Calculated properties

low-density non-crystalline InGaZnO4 (mass density 5.53 g/cm³), Zn atom (bonded to 4 O; to 5 O without the defect; 3.63 Å from the defect) at an O vacancy holding one H (charge +1; as H on metal; the missing O was bonded to 2 In and 1 Ga; nearest metals In at 2.0 Å, In at 2.2 Å, Ga at 2.9 Å, Ga at 3.1 Å and Zn at 3.2 Å) | r2SCAN (remark: such values missed their lab check; a learned potential made the glass) | ⁶⁷Zn quadrupolar coupling constant C_Q: -20.7 MHz | electric-field-gradient (EFG) asymmetry η: 0.58